With HSE06, we obtain for the tetragonal AcZnAsO (100) surface [P4/nmm, No. 129] (6.2-Å-thick slab) a computed direct band gap of 1.310 eV.
With WC, we obtain for the tetragonal Rh4Co5 (110) surface [I4/mmm, No. 139] (10.8-Å-thick slab) a work function of 4.73 eV.